Computed values

Mg₁₂Sc in I4/mmm, tetragonal | TASK | DOS within ~0.4 eV of E_F: 0.382 states/eV per atom
Sr₂Pt₄NiSi₃ in P4̄m2, tetragonal, neutral Pt-on-Si antisite defect (4-fold site), 30-atom cell | PBEsol | DOS within ~0.4 eV of E_F: 0.599 states/eV per atom
Rb₂NaRuF₆ in Fm3̄m, cubic | r2SCAN | DOS within ~0.4 eV of E_F: 0.122 states/eV per atom | near-E_F spin polarization: -93.32 % | maximum atom-resolved spin moment: 0.715 μB
Mg₂Pd₃Pb in C2/m, monoclinic | SG4 | DOS within ~0.4 eV of E_F: 0.380 states/eV per atom
Ti₃MoZn₂ in Cmmm, orthorhombic | r2SCAN | DOS within ~0.4 eV of E_F: 0.825 states/eV per atom | arithmetic mean of the Voigt and Reuss shear moduli: 49.45 GPa | Young's modulus (Voigt–Reuss–Hill average): 132.3 GPa | Poisson's ratio (Voigt–Reuss–Hill average): 0.337 | polycrystalline longitudinal sound velocity: 5.515 km/s | S-wave velocity of the polycrystalline material: 2.733 km/s
Mg2Pd5Au5 in C2/m, neutral Au vacancy (next to 2 Au, 4 Mg and 6 Pd), 36-atom cell | PBEsol | DOS within ~0.4 eV of E_F: 0.425 states/eV per atom
TiAu₄ in C2/m, monoclinic, Pd incorporated on the Ti sublattice, 1 in 6 | PBEsol | DOS within ~0.4 eV of E_F: 0.472 states/eV per atom
YZnGa2 in P4/mmm, Ca substituting for Y, 1 in 8 | PBEsol | DOS within ~0.4 eV of E_F: 0.360 states/eV per atom
Hf₃Ru₂Ir in P4/mmm, tetragonal, neutral Hf vacancy (next to 8 Ru), 24-atom cell | r2SCAN | DOS within ~0.4 eV of E_F: 0.269 states/eV per atom
Ti₆Ga₂C in P4/mmm, tetragonal, Nb incorporated on the Ti sublattice (12-fold site), 1 in 24 | HISS | DOS within ~0.4 eV of E_F: 0.604 states/eV per atom
Cu4SnSiTe6 in Cm | r2SCAN | DOS within ~0.4 eV of E_F: 0.159 states/eV per atom | E_mix (ref. Cu₂SnTe₃ and Cu₂SiTe₃, both Imm2): 3.836 meV/atom
infinite-layer barium cuprate | HSE06 | DOS within ~0.4 eV of E_F: 0.146 states/eV per atom
La₂CoAl₈ in Cmmm, orthorhombic, Hg incorporated on the Al sublattice (site 3 of 3), 1 in 24 | r²SCAN-L (remark: doubtful: the cell isn't fully relaxed) | DOS within ~0.4 eV of E_F: 0.372 states/eV per atom
Y₆Zn₅Sn in C2/m, monoclinic | HSE06 | DOS within ~0.4 eV of E_F: 0.553 states/eV per atom
Ru₅Al₆ in C2/m, monoclinic, neutral Al vacancy (6-fold site), 33-atom cell | PBEsol (remark: doubtful: it relaxed to a cell whose proportions differ from the given one's by over 8%) | DOS within ~0.4 eV of E_F: 0.815 states/eV per atom
Ti4Mo4C3N5 in P3m1, W substituting for Mo (site 2 of 4), 8.33% W | HSE12s | DOS within ~0.4 eV of E_F: 0.371 states/eV per atom
Ti₂AlC MAX phase in P6₃/mmc, hexagonal, Ru incorporated on the Ti sublattice, 1 in 16 | r²SCAN+rVV10 | DOS within ~0.4 eV of E_F: 0.425 states/eV per atom
Li2MgIn in Fm-3m, Na substituting for Li, 1 in 16 | LDA | DOS within ~0.4 eV of E_F: 0.293 states/eV per atom
LaScNi10 in Pmmm | r2SCAN | DOS within ~0.4 eV of E_F: 0.893 states/eV per atom | near-E_F spin polarization: -50.52 % | maximum atom-resolved spin moment: 0.528 μB
Pd₃Se₄ in R3̄m, rhombohedral, neutral Se vacancy (site 1 of 2), 28-atom cell | rVV10 | DOS within ~0.4 eV of E_F: 0.544 states/eV per atom
Rh₂PtIn in P4/mmm, tetragonal, Cd incorporated on the In sublattice, 1 in 8 | AM05 | DOS within ~0.4 eV of E_F: 0.971 states/eV per atom
Nb8Se3S in I4mm | HSE06+D3(BJ) | DOS within ~0.4 eV of E_F: 0.397 states/eV per atom | E_mix (ref. Nb₂Se and Nb₂S, both P4/nmm): 4.556 meV/atom
RhZn₂Ga in P4/mmm, tetragonal, Cu incorporated on the Rh sublattice, 1 in 8 | r²SCAN+SOC | DOS within ~0.4 eV of E_F: 0.335 states/eV per atom
Np2NSb in R-3m, C substituting for N, 25% C | r2SCAN | DOS within ~0.4 eV of E_F: 1.150 states/eV per atom | near-E_F spin polarization: 52.81 % | total spin moment per cell: 29.21 μB | maximum atom-resolved spin moment: 3.593 μB